First-principles data

At the DD-PBE0 on HSE06 geometries level, the scandium-titanium pair (ScZr–TiZr) in monoclinic ZrO₂ (charge 0, spin 1/2, about C1 symmetry, nucleus: Zr with 7 O at 2.04 to 2.26 Å, 2.18 Å from the atom with the most spin) (remark: a lower, rearranged state exists; the isotropic part is numerically unsure by about 3 MHz; the isotropic part lacks core polarization) shows an isotropic component of the ⁹¹Zr hyperfine tensor of 10.0 MHz.